Calculated properties

compound; space group; system; theory; result
GaAs; F-43m; recoiling As atom, bonded to 4 Ga, 144-atom cell at 0 K, kicked about 3° off [110], 33° from pointing at a bonded neighbour, on a line that passes 0.2 Å from the As atom 4.0 Å ahead, one trajectory after a recoil of 27.1 eV; r2SCAN molecular dynamics; "elapsed time t at peak PE 179.4 fs; displacement of the primary knock-on atom from its lattice site at maximum potential energy 5.40 angstrom; minimum As–As distance reached in the cell 1.93 angstrom; minimum As–Ga distance reached in the cell 1.74 angstrom; minimum Ga–Ga distance reached in the cell 2.16 angstrom"
Si; Fd-3m, no. 227; knocked-on silicon atom, E_PKA = 14.3 eV, one run, T = 0 K, 144 atoms, CN = 4 (Si), initial velocity along [0.83 -0.98 -1], 5° off the PKA→bonded neighbor vector, impact parameter b = 0.2 Å to Si 2.4 Å ahead; r2SCAN molecular dynamics; "elapsed time t at peak PE 113.1 fs; displacement of the primary knock-on atom from its lattice site at maximum potential energy 0.28 angstrom; minimum Si–Si distance reached in the cell 1.63 angstrom"